Simulation summary

We ran DFT-PBE on TiAs (space group P63/mmc) (under uniaxial strain of -1% in the [1-100] direction) and found that its avg. transverse strain εT is 0.290 %.
We ran DFT-PBE on Cr2Ti2ZrN5 (space group R3m) (under uniaxial strain of +2% in the [0001] direction) and found that its avg. transverse strain εT is -0.501 %.
When SnCdP2 (space group P3m1) (under uniaxial strain of +1% in the [11-20] direction) is calculated with DFT-PBEsol, the avg. transverse strain εT is -0.365 %.
We ran r2SCAN+rVV10 on h-BN (under uniaxial strain of +3% in the [0001] direction) and found that its avg. transverse strain εT is 0.009 %.
We ran DFT-PBE on ordered Sn0.25Si0.25Ge0.5 (space group P3m1) (under uniaxial strain of +1.5% in the [1-100] direction) and found that its avg. transverse strain εT is -0.309 %.
When ordered SrHf0.5Ti0.5O3 (space group P4/mmm) (under uniaxial strain of +1.2% in the [001] direction) is calculated with DFT-PBEsol, the avg. transverse strain εT is -0.230 %.
We ran DFT-PBEsol on Sn3STe2 (space group P-3m1) (under uniaxial strain of +1% in the [0001] direction) and found that its avg. transverse strain εT is -0.317 %.
When trigonal Te (space group P3121) (under uniaxial strain of +2% in the [1-100] direction) is calculated with PBE+D3(BJ), the avg. transverse strain εT is -0.524 %.
When rutile SnO2 (under uniaxial strain of +1.6% in the [001] direction) is calculated with DFT-PBEsol, the avg. transverse strain εT is -0.577 %.
When anatase-type ZrO2 (space group I41/amd) (under uniaxial strain of +1.5% in the [001] direction) is calculated with DFT-PBEsol, the avg. transverse strain εT is -0.489 %.
We ran DFT-r2SCAN on Zn5MgO6 (space group P3m1) (under uniaxial strain of +1% in the [1-100] direction) and found that its avg. transverse strain εT is -0.329 %.
When hexagonal close-packed Ni (under uniaxial strain of -1.6% in the [1-100] direction) is calculated with DFT-PBEsol, the avg. transverse strain εT is 0.480 %.